Simulation summary

With r2SCAN+D4, we obtain for tetragonal mercury(I) chloride [I4/mmm] a formation enthalpy of -0.74 eV/atom. When it is measured, the formation enthalpy is -265.45 kJ/mol for Hg2Cl2 (298 K).